At the r²SCAN+U level, KNaMn₂F₆ (space group Cm) shows a net spin moment of 0.00 Bohr magnetons per atom.

At the r²SCAN+rVV10 level, Cs₂Mg₂SnTe₄ (space group C2/m) shows a shortest Mg–Te bond length of 2.72 Å, a shortest Sn–Te bond length of 3.22 Å and a shortest Cs–Te bond length of 3.84 Å.

At the DFT-r2SCAN level, K3IrH6 (space group Fm-3m) shows an average K Bader charge of 0.80 e, an average Ir Bader charge of 0.12 e and an average H Bader charge of -0.42 e.

According to r²SCAN+rVV10 shifted to the HSE06 gap, BaCd₂S₃ (space group Cmc2₁) has an a-axis refractive index at 589 nm of 2.30, a n (E ∥ b, λ = 589 nm) of 2.31 and a refractive index nc at 589 nm of 2.27.

According to r²SCAN+rVV10 shifted to the HSE06 gap, Zr₂BrCl₅ (space group Amm2) has a refractive index n (λ → ∞) of 2.71, a high-frequency dielectric constant of 7.32, a birefringence in the long-wavelength limit of 1.931, a 589 nm birefringence of 0.850, an absorption threshold for vertical transitions at α = 1 μm⁻¹ of 1.42 eV and a computed blueshift of the absorption onset from the bandgap of 0.32 eV.

According to r²SCAN+rVV10, ScPSe₂S₂ (space group P1̄) has an effective mass of electrons at an angle of 11° to the crystallographic a axis of 0.67 m₀, an electron effective mass at 12° from the normal to the ac plane of 0.90 m₀ and an effective electron mass at 9° to the ab-plane normal of 5.7 m₀.

According to r²SCAN+rVV10, C₁₀H₁₄CuIS₂ (space group C2/m) has an in-plane me* of 2.4 m₀, an electron DOS effective mass of 3.6 m₀, a conduction-band effective DOS at 300 K of 1.7e+20 cm^-3, an energy separation between the two lowest conduction bands of 0.00 eV, a valence-band hole effective mass of 21 m₀ and an in-plane hole effective mass of 18 m₀.

According to DFT-r2SCAN, Tb₃Ga₅O₁₂ (space group Ia3̄d) (remark: 4f levels left out) has a computed band gap Eg of 4.17 eV.

At the r²SCAN+U+rVV10 level, NbMoBr₆Cl₄ (space group P1) shows a magnetic moment at the Mo site of 0.78 μB.

According to DFT-r2SCAN, Ag2Zr(SeO3)2F2 (space group Cmce) has an energy above hull (E_hull) of 0.0 meV/atom, an atomisation energy per atom of 4.38 eV/atom and a mass density of 5.43 g/cm3.

According to DFT-r2SCAN, Sr₂PaNpO₈ (space group P2/m) has an effective hole mass mh along the reciprocal axis a* of 1.7 m₀, a hole effective mass along [010] of 5.8 m₀ and a hole effective mass along the c axis of 6.1 m₀.

At the r²SCAN+rVV10 level, Rb₂PtCl₄F₂ (space group I4/mmm) shows a hole eff. mass (ab plane) of 2.0 m₀ and a hole effective mass along the c axis of 22 m₀.